DFT results

PET-MAD-S 1.6 (machine-learned potential) run on AlW (#65) finished: mean atomic volume = 15.2 Å3/atom
DFT (PBEsol) run on Cs2S (#194) (remark: without LO-TO splitting) finished: maximum zone-center phonon frequency (no LO-TO splitting) = 153 cm⁻¹